crystal, space group, case, theory, remark, result
non-crystalline In–Ga–Zn oxide with [In]:[Ga]:[Zn] = 5:1:6, -, "Zn atom (neighbours O at 1.90, 1.93 and 1.99 Å; H at 1.72 Å; nearest metal Zn at 3.17 Å; 1.72 Å from the defect) at interstitial H (charge 0; as H on metal; nearest metals Zn at 1.7 Å, Zn at 1.8 Å, Ga at 2.9 Å, In at 3.0 Å and Zn at 3.1 Å)", r²SCAN, a learned potential made the glass; the structure isn't a minimum in HSE06; the isotropic part lacks core polarization; this form is never the stable one in HSE06, isotropic ⁶⁷Zn hyperfine coupling -33.6 MHz; principal ⁶⁷Zn hyperfine value (smallest in size) -19.2 MHz; principal ⁶⁷Zn hyperfine value (middle in size) -35.0 MHz; principal ⁶⁷Zn hyperfine value (largest in size) -46.6 MHz
tetragonal BTO, -, La_Ti defect, HSE06, the perfect host is probably unstable at 0 K; not checked against measurements, emission width at 300 K (electron capture at charge 0) 0.71 eV
Rh2Ga9, Pc, "r²SCAN geometry, b < a < c setting", PBEsol + Boltzmann transport with a constant mean free path, the same calculation in r2SCAN missed its lab check, ordinary weak-field Hall coefficient at 295 K (negative if electron-like) (averaged over directions) 0.656 ×10⁻¹⁰ m³/C
non-crystalline In–Ga–Zn oxide with [In]:[Ga]:[Zn] = 3:1:1, -, "O atom (bonded to 2 In, 1 Ga and 1 Zn; 3.20 Å from the defect) at an O vacancy (charge +2; the missing O was bonded to 2 In and 2 Zn; nearest metals Zn at 2.2 Å, Zn at 2.7 Å, In at 2.9 Å, Ga at 3.1 Å and Ga at 3.1 Å)", r²SCAN, such values missed their lab check; a learned potential made the glass, quadrupole coupling C_Q of ¹⁷O 2.96 MHz; field-gradient asymmetry η 0.09
protonolysis reaction WF6 + (CH3)2NNH2 → W(CH3N(CH3)NH)F5 + HF in the gas phase, -, -, transition-state theory with Eckart tunneling on ωB97M-V//ωB97X-D3(BJ), this method missed its lab check on rates, "log10 of the reaction probability per collision (100 °C, high-pressure limit) -15.4; log10 of the reaction probability per collision (200 °C, high-pressure limit) -13.5; log10 of the reaction probability per collision (300 °C, high-pressure limit) -12.2; log10 of the reaction probability per collision (400 °C, high-pressure limit) -11.3"
two H at a single O vacancy site in amorphous Ga Zn oxide with Ga and Zn in the atomic ratio 1:5, -, mean across sites, HISS, a learned potential made the glass; not checked against measurements, "lowest single-hop barrier (charge 0, H moves among the metals) 0.76 eV; lowest single-hop barrier (charge 0, from two H on metals to one H on metal and a hydroxyl) 2.25 eV; lowest single-hop barrier (charge 0, from two H on metals to H2) 2.16 eV"
gas-phase ion-pair formation e⁻ + AlMe2(CH2SiMe3) → AlMe2⁺ + CH2SiMe3⁻ + e⁻, -, -, r2SCAN-D4//ωB97X-D3(BJ), not checked against measurements, thermochemical threshold energy at 0 K 8.91 eV
a-SiO2 with a free-OH surface coverage of 1.4 groups/nm², -, "etch step (*O)3Si(OH) + HCl(g) → (*O)2SiCl(OH) + *OH (HCl breaking the Si-O back bond), scission of the 1.66 Å bond at the Si with starting Si-O bonds of 1.62, 1.64, 1.64 and 1.66 Å, in-plane cell area 1.45 nm²", rev-vdW-DF2//r2SCAN+rVV10, "r2SCAN+rVV10 missed its lab check on barriers; one patch of a glass that a learned potential made; one site of one small amorphous model; other bonds change too; the surface is metastable, as it has a lower form", activation barrier (from the adsorbed state) 1.15 eV; transition-state energy (relative to the separated reactants) 0.69 eV; reverse barrier 2.02 eV; overall barrier (largest rise from any state to a later one) 1.15 eV
ZnO (zinc(II) oxide), -, "Co_Zn defect, charge +1, spin 2, about Cs symmetry, nucleus: O with 1 Co at 1.89 Å and 3 Zn at 2.02 to 2.03 Å, 1.89 Å from the atom with the most spin, mean of 3 alike", HSE06, -, isotropic ¹⁷O hyperfine coupling a -14.8 MHz; axial ¹⁷O hyperfine coupling b (A∥ = a + 2b) -3.71 MHz; net spin on the atom (in its Voronoi cell) 0.187 electrons; net s spin on the atom (in its PAW sphere) 0.008 electrons; net p spin on the atom (in its PAW sphere) 0.157 electrons
diamond (carbon), -, "Ag_C defect, neutral defect with 3 unpaired electrons, concentration 1 × 10²⁰ cm⁻³", HSE06 (partly with r2SCAN force constants) + T-matrix and Boltzmann transport, "the same calculation in r2SCAN missed its lab check; leaves out scattering by the defect's spin or reorientation; from a small supercell, whose images affect the defect strongly", lattice thermal conductivity at 300 K (free paths limited by boundaries to 20 nm) 64.2 W/(m K); lattice thermal conductivity at 300 K (free paths limited by boundaries to 100 nm) 178 W/(m K); lattice thermal conductivity at 300 K (free paths limited by boundaries to 1000 nm) 347 W/(m K)
gas-phase negative ion formation via e⁻ + BCl2(AsH3) → BCl(AsH3) + Cl⁻, -, -, r2SCAN-D4//ωB97X-D3(BJ), "not checked against measurements; a ligand is only loosely held, with no true bond", thermochemical threshold energy at 0 K 0.71 eV
Ru (ruthenium metal), P63/mmc, "free-standing (0001) nanofilm (thickness 0.64 nm), 3 atomic planes, ordered array of 7.9 F adatoms per nm² on the upper surface, at 300 K, current flow in the [1-100] direction", r²SCAN, not checked against measurements, ballistic conductance per width (Fermi level shifted by -0.2 eV) 12.3 G₀/nm; ballistic conductance per width (Fermi level shifted by -0.1 eV) 12.0 G₀/nm; ballistic conductance per width (Fermi level shifted by +0.1 eV) 11.9 G₀/nm; ballistic conductance per width (Fermi level shifted by +0.2 eV) 11.8 G₀/nm
Hf substituting for one Si atom at a depth of 1.4 Å in Si-terminated RhSi(011) (MnP structure), -, axes chosen so that b < a < c, BEEF-vdW on rescaled rev-vdW-DF2 geometries, "the same calculation in rev-vdW-DF2 missed its lab check on pure metals; a whole plane shifted sideways, so it may depend on the slab's size", "substitution energy (Hf taken from solid Hf, Si returned to solid Si) 1.05 eV"
clean (110) facet of W, -, "(cyclopentadienyl)trimethoxohafnium adsorbed on a full inhibitor layer of acetic acid (bound by AcOH → C2H3O2* + ½ H2; 7.4 per nm²), cell footprint 1.48 nm²", transition-state theory on optB88-vdW//r2SCAN+rVV10, not checked against measurements; with estimated vibrations, log10 of the rate constant of molecular desorption in s⁻¹ (150 °C) 11.3; log10 of the rate constant of molecular desorption in s⁻¹ (250 °C) 12.6
a-TiO2 slab with 4.1 surface OH per nm², -, "H2O adsorbed on a full inhibitor layer of butanethiol (bound by BuSH + OH* → C4H9S* + H2O; 2.7 per nm²), in-plane cell area 1.46 nm², pressure of the gas 10 Pa", transition-state theory on r2SCAN+rVV10, this method missed its lab check on layers' densities and losses; one patch of a glass that a learned potential made, "log10 of the equilibrium fractional coverage by the intact molecule, ignoring reactions (250 °C) -3.8"
reduced-density amorphous InGaZnO4 (ρ = 4.75 g cm⁻³), -, "O atom (neighbours Ga at 1.85 Å (which has 4 O), In at 2.20 Å (4 O), In at 2.22 Å (5 O), In at 2.32 Å (4 O); 2.76 Å from the defect) at an O vacancy holding one H (charge 0; as H on metal; the missing O was bonded to 1 In, 1 Ga and 1 Zn; nearest metals In at 1.7 Å, Zn at 2.2 Å, Zn at 3.2 Å, In at 3.4 Å and Ga at 3.4 Å)", r²SCAN, a learned potential made the glass; this form is never the stable one in HSE06, net s spin on the atom (in its PAW sphere) 0.006 electrons; net p spin on the atom (in its PAW sphere) 0.043 electrons